Simulation summary

According to r2SCAN, a Zn atom (bonded to 4 O; 3.67 Å from the defect) at an O vacancy holding one H (charge +1; as H on metal; the missing O was bonded to 2 In, 1 Ga and 1 Zn; nearest metals In at 2.0 Å, Zn at 2.2 Å, In at 2.8 Å, Ga at 3.3 Å and Ga at 3.5 Å) in a-InGaZnO<sub>4</sub> (cooling rate 270 K/ps) (remark: not checked against measurements; a learned potential made the glass; includes a lasting rearrangement of the glass; without the cell's charged background, about 0.2 eV higher per unit of positive charge; with the core hole its sign may differ) has a ΔE<sub>B</sub>(Zn 1s, initial state) with respect to the pristine-film Zn average of -0.04 eV and an initial-state chemical shift of the Zn 1s XPS binding energy from the same atom's defect-free value of 0.03 eV.